Q: What does DD-PBE0 on HSE06 geometries give for a complex of an O interstitial and W substituting for Hf in monoclinic hafnium dioxide (charge +1, spin 1/2, about C1 symmetry, nucleus: Hf with 8 O at 2.02 to 2.48 Å, 2.17 Å from the atom with the most spin) (remark: this charge is never the stable one; the isotropic part lacks core polarization)?
A: The isotropic ¹⁷⁷Hf hyperfine coupling a is -20.2 MHz and the axial ¹⁷⁷Hf hyperfine coupling b (A∥ = a + 2b) is -0.67 MHz.

Q: What does DFT (PBEsol) give for the band of the Mo-Cl stretch of Cl bonded to Mo (mixed with the wag of NH2 bonded to Si; motion of the slab's own bonds; 2 modes per cell) at the reacting site after the step N-H* + MoO2Cl2 → N-MoO2Cl* + HCl on Si(100)-(2×1) with 0.5 ML NH2 and 0.5 ML H (one of each on every dimer, NH2 all on one side of the row) (1.2 nm² cell) (remark: the product may have lower forms)?
A: The harmonic wavenumber (intensity-weighted mean) is 424 cm-1.

Task: estimate the r2SCAN+rVV10 result for an unsupported 5-cation-layer ZrO2 (111) slab cleaved from the cubic Fm-3m phase (with 2 × (O replaced by NH) on each face per 45 Å² cell) (remark: not checked against measurements; the film left that phase as it relaxed, and what it became depends on the search).
Answer: effective coordination number in cation layer 1 (counted from the surface, mean of both faces) 6.3, effective coordination number in cation layer 2 (counted from the surface, mean of both faces) 7.1 and effective coordination number in cation layer 3 (counted from the surface, mean of both faces) 7.0

Task: estimate the TASK result for near-interfacial O_i defect in a SiO2/Si3N4 stack (3.0 Å into the amorphous SiO2 from interface 1, bonded to 2 Si at charge 0, bonded to 2 Si at charge -2) (remark: one site in one model; shallow levels aren't counted; the defect moves or rebonds away from this site; its depth differs with its charge).
Answer: stable charge with the Fermi level at the VBM of amorphous Si3N4 0.00 e and stable charge with the Fermi level at the CBM of amorphous Si3N4 -2 e

Q: What does ωB97M-V/SMD//B3LYP-D4 give for the third intermediate in the aqueous cleavage of the Si-O bond of SiF3-OSi(OH)3 (a cluster model of SiO2) by HF (4 further explicit waters, etchant at 1 mol/L, associative path; at this point: adduct)?
A: The Si-O Wiberg bond order (bond to the leaving group) is 0.38, the intrinsic atomic orbital charge on the central Si is 2.00 e and the intrinsic atomic orbital charge on the leaving O is -0.86 e.

Q: What does DFT (PBEsol) give for a single Ir adatom at a B step (with a triangular microfacet) of Re(0001) (remark: the same calculation in r2SCAN+rVV10 missed its lab check on barriers)?
A: The hopping barrier on the upper terrace is 0.645 eV, the hopping barrier along the step's foot is 0.830 eV, the barrier for descending the step by a hop, from its upper edge is 0.507 eV, the Ehrlich-Schwoebel barrier by a hop (descent saddle less terrace saddle) is -0.006 eV, the barrier for descending the step by exchange, from its upper edge is 0.556 eV and the Ehrlich-Schwoebel barrier by exchange (descent saddle less terrace saddle) is 0.044 eV.

Q: What does r2SCAN meta-GGA give for GaN with dual cation substitution by Sr (4.17%) and Ge (4.17%) in the layered-hexagonal (h-BN-type) phase, layers held planar (stress-free, one quasi-random Ga44Sr2Ge2N48 cell) (remark: not checked against measurements)?
A: The energy relative to the wurtzite phase is 485.8 meV per formula unit.

Task: estimate the r2SCAN+rVV10 on rev-vdW-DF2 geometries result for an ordered monolayer of the amine C4H11N (R-NH2 → RNH2*, R = butyl) on uncovered β-Ga2O3 (010) surface (4.37 molecules per nm², 3 per cell) (remark: not checked against measurements; the uncoated surface has a lower, rebuilt form; includes a rearrangement of the surface).
Answer: reaction energy per molecule (from the uncoated surface and the gas, negative if favourable) -2.00 eV

Q: What does DFT (PBEsol) give for perovskite SrTiO3 with 6 Ba for Sr and 6 Hf for Ti in 8 formula units (one quasi-random cell, stress-free, space group Cm, pseudocubic axes a ≤ b ≤ c, single domain at 0 K and fixed strain) (remark: the same calculation in r2SCAN+rVV10 missed its lab check; the cell is polar, so this may be a frozen ferroelectric's response; omits the quantum motion that keeps real SrTiO3 non-polar)?
A: The mean static permittivity is 57.2, the static permittivity along a is 66.0, the static permittivity along b is 66.0 and the static permittivity along c is 39.6.

Task: estimate the r2SCAN meta-GGA result for an O atom (bonded to 1 Ga and 2 Zn; 2.95 Å from the defect) at an O vacancy (charge 0; the missing O was bonded to 1 Ga and 2 Zn; nearest metals Ga at 1.5 Å, Zn at 1.6 Å, Zn at 1.7 Å, Zn at 3.5 Å and Zn at 3.6 Å) in amorphous Ga-Zn mixed oxide with a molar Ga-to-Zn ratio of 1:1 (remark: such values missed their lab check; a learned potential made the glass).
Answer: quadrupole coupling C_Q of ¹⁷O 5.39 MHz and field-gradient asymmetry η 0.68

Q: What does harmonic transition-state theory on optB88-vdW//rev-vdW-DF2 give for the reaction ScCp2Cl* → ScCp2* + Cl* on Al/Sc-terminated Al3Sc(111) precovered with 2.5 (Cp) per nm² (2.03 nm² cell) (remark: the same calculation in rev-vdW-DF2 missed its lab check on clean surfaces' barriers; the surface itself rearranges; any barrier to entering the layer is left out; may be too fast, as any rise to the separated fragments isn't counted)?
A: The log10 of the reaction probability per collision from the gas (300 °C, if the layer doesn't block it) is -2.0.

Q: What does rev-vdW-DF2 give for interstitial nitrogen in the subsurface region of stepped Ru(10-15) (the most weakly bound atom of an adsorbed layer of 9.9 N atoms/nm² (10 per cell), with the others left on the surface, most stable site up to 2.15 Å deep) (remark: this method missed its lab check on pure metals; reference state: metastable, as a structure with two adatoms bonded lies lower)?
A: The energy relative to N on the surface is 0.02 eV.

Q: What does r2SCAN meta-GGA give for the P-on-Al substitutional defect at a CsCl-type RuAl Σ5 (210)[001] symmetric tilt CSL boundary (0.84 solute atoms per nm²) (remark: not checked against measurements)?
A: The segregation energy from the same sort of site in bulk RuAl (negative if bound) (most stable site) is -0.84 eV.

Q: What does r2SCAN meta-GGA give for a Si DB backed by three Si atoms near the Si(001)/HfSiO4 interface (0.5 Å into the Si from interface 2, the lower (001) face of Si against HfSiO4, total charge 0, reaction: Si-H + HF → Si-F + H2) (remark: one path at one site in one model; not checked against measurements)?
A: The forward barrier is 1.43 eV, the reverse barrier is 1.94 eV and the reaction energy (final less initial state) is -0.51 eV.

Task: estimate the harmonic transition-state theory on rev-vdW-DF2 result for dissociation of adsorbed Zr(C2H4)Br3 into adsorbed ZrBr3 and C2H4 on the Al-terminated (110) surface of D0₂₃ ZrAl3 (remark: this method missed its lab check on barriers).
Answer: log10 of the forward rate constant in s⁻¹ (200 °C) 3.8, log10 of the forward rate constant in s⁻¹ (300 °C) 5.5, log10 of the forward rate constant in s⁻¹ (400 °C) 6.6 and log10 of the backward rate constant in s⁻¹ (300 °C, per site at unit coverages) 9.3

Task: estimate the r2SCAN meta-GGA result for the V_O + 2H defect close to the β-Ga2O3(-201)/amorphous Al2O3 interface (3.1 Å into the amorphous Al2O3 from interface 1) (remark: one site in one model; a lower structure may be missing; its depth differs with its charge; not checked against measurements).
Answer: binding energy (positive if bound) relative to 2 separate atoms of interstitial H 5.3 Å into the amorphous Al2O3 (Fermi level at the CBM of β-Ga2O3) 0.14 eV

Q: What does r2SCAN+rVV10 give for N2H4 adsorbed on bare In0.5Ga0.5As(110) (coverage 0.69 per nm², intact) (remark: the alloy is an ordered stand-in)?
A: The shortest bond from adsorbate N to surface Ga is 2.10 Å, the largest change in N-N bond length on adsorption is 0.022 Å and the largest change in N-H bond length on adsorption is 0.015 Å.

Q: What does r2SCAN+rVV10 give for a 4-atom Sb cluster on monolayer 1T-SnS2 (lowest form found, unreacted with the surface) (remark: this method missed its lab check)?
A: The binding energy per atom against isolated adatoms (positive if bound) is 1.59 eV, the energy to detach one atom as an isolated adatom is 2.51 eV, the binding energy per atom against free atoms (positive if bound) is 2.39 eV and the energy to split into adsorbed clusters of 2 and 2 atoms is 3.42 eV.

Q: What does DFT (PBEsol) give for the band of the symmetric Hf-O stretch of O bonded to two Al and Hf (mixed with the skeletal bend at Al bonded to six O; symmetric Al-O stretch of O bonded to two Al and Hf; one mode per cell) at the reacting site after the step O-H* + (O)2HfCl2* → (O)3HfCl* + HCl (earlier: HfCl4 binds at O-H and loses Cl as HCl, then the grafted group loses Cl as HCl to another O-H) on hydroxylated α-Al2O3(0001) surface with 15.3 bridging OH groups per nm² (1.4 nm² cell) (remark: the product may have lower forms)?
A: The mean length of the stretching bonds is 1.912 Å.

Task: estimate the r2SCAN meta-GGA result for an O vacancy with 2 N in place of 2 O beside it near the interface of amorphous Al2O3 on amorphous InGaZnO4 (2.4 Å into the amorphous InGaZnO4 from interface 1) (remark: one site in one model; the glass itself may hold the carrier; involves a charge at which two N have bonded as N2 or its anion; a nearby site is lower; a lower state of another sort isn't counted; the defect moves or rebonds away from this site; includes a wider rearrangement of the stack; the same calculation in HSE06 missed its lab check).
Answer: transition level above valence band of amorphous InGaZnO4 (+5/+4) 1.18 eV

Q: What does r2SCAN meta-GGA give for S-site Se at the (111) ISF in zinc(II) sulfide in F-43m, no. 216 (charge 0) (remark: not checked against measurements)?
A: The segregation energy (on the site nearest the fault plane, negative if bound) is -0.001 eV and the change in the fault energy per 1% of sites (estimated for a dilute random solution) is 0.1 mJ/m².

Q: What does LAK on r2SCAN geometries give for an O atom (bonded to 3 In and 1 Zn; 2.44 Å from the defect) at an O vacancy (charge +2; the missing O was bonded to 2 In and 2 Zn; nearest metals Zn at 2.3 Å, Zn at 2.4 Å, In at 2.4 Å, In at 2.7 Å and Zn at 2.9 Å) in amorphous In-Zn mixed oxide with a molar In-to-Zn ratio of 1:5 (remark: such values missed their lab check; a learned potential made the glass)?
A: The quadrupole coupling C_Q of ¹⁷O is -2.46 MHz.

Task: estimate the r2SCAN+rVV10//rev-vdW-DF2 result for the reaction AlH(CH3)2* → AlH(CH3)* + CH3* on Al-terminated θ-CuAl2(001) precovered with 2.2 hfac per nm² (1.83 nm² cell, hfac: hexafluoroacetylacetonate) (remark: the same calculation in rev-vdW-DF2 missed its lab check on clean surfaces' barriers; counts from the reactant's rearranged layer; the search may have missed a lower arrangement of the layer).
Answer: energy of the transition state relative to the gas-phase reactant -1.45 eV

Q: What does RPBE//rev-vdW-DF2 give for the reaction Mo(CH2CHCH2)Cp(CO)2* → Mo(cyclo[CCHCHCHCH])(CH2CHCH2)(CO)2* + H* on Mo(321) precovered with 10.8 H per nm² (1.67 nm² cell) (remark: the barrier may be too high, as the path starts above the reactants' lowest state; the barrier may be too low, as DFT didn't follow the whole path)?
A: The energy of the transition state relative to the gas-phase reactant is 1.08 eV.